With r2SCAN+rVV10, we obtain for Bi10Ca2O17 (space group Cm) a Bi 6s PDOS per atom integrated over occupied states of 1.7, a Bi 6s-band center vs. VBM (occupied states) of -8.60 eV, a Bi 6p PDOS per atom integrated over occupied states of 1.5, a Bi 6p-band center vs. VBM (occupied states) of -3.66 eV, an O 2p PDOS per atom integrated over occupied states of 5.0 and an O 2p-band center vs. VBM (occupied states) of -2.60 eV.

Calculations on FrO8RuS2 (space group C2/m) with r²SCAN yield a Ru 4d PDOS per atom integrated over occupied states of 6.2, a Ru 4d-band center vs. VBM (occupied states) of -2.30 eV, a S 3p PDOS per atom integrated over occupied states of 1.2, a S 3p-band center vs. VBM (occupied states) of -8.26 eV, an O 2p PDOS per atom integrated over occupied states of 4.9 and an O 2p-band center vs. VBM (occupied states) of -5.09 eV.

Calculations on LaCeO2Te (space group I4mm) with r²SCAN yield a Te 5p PDOS per atom integrated over occupied states of 4.7 and a Te 5p-band center vs. VBM (occupied states) of -2.73 eV.

Calculations on HfPd3 (space group R-3m) with r²SCAN yield a Hf 5d PDOS per atom integrated over occupied states of 2.7, a normalized first moment of the occupied Hf 5d projected density of states about EF of -3.44 eV, a Pd 4d PDOS per atom integrated over occupied states of 9.3 and a normalized first moment of the occupied Pd 4d projected density of states about EF of -3.56 eV.